crystal & case & method & remark & result \\
\hline
phosphorus diffusion along the CSL heterointerface of Rh(111) and O-terminated low-quartz SiO$_{2}$(0001) & matched at 13:4 surface cells, rotated by 13.9°, SiO2 strained by -1.5% and -1.5% & RPBE & the same calculation in r2SCAN missed its lab check; an idealized interface & relative stability of substitutional P (energy above the lowest-energy P state there) 0.19 eV; substitutional phosphorus–rhodium vacancy pair energy relative to the most stable phosphorus state there 0.16 eV \\
P diffusion along the Σ5 (310)[001] symmetric tilt grain boundary in bcc Mo & - & RPBE & the same calculation in r2SCAN missed its lab check & relative stability of substitutional P (energy above the lowest-energy P state there) 0.41 eV; energy difference between the P interstitial or interstitialcy and the most stable state of P there 0.00 eV \\